Simulation summary

Calculations on gamma-Li3AsO4 (Pnma) (+0.75% biaxial strain in the (001) plane) with DFT (PBE) yield a theoretical smallest direct gap of 4.128 eV. Calculations on LiCdH2 (P4/mmm) with r2SCAN meta-GGA yield a volume of 12 Å³/atom.